First-principles data

| Compound | Space group | System | Theory | Result |
|---|---|---|---|---|
| OsRuAl4 | P21/c | 2 + 2 superlattice | HSE06 hybrid DFT | calculated band gap 0.00 eV |
| GaNiPdSiSr | #28 | (2,2) superlattice | SevenNet-0 (machine-learned potential) | volume 18.4 Å³/atom |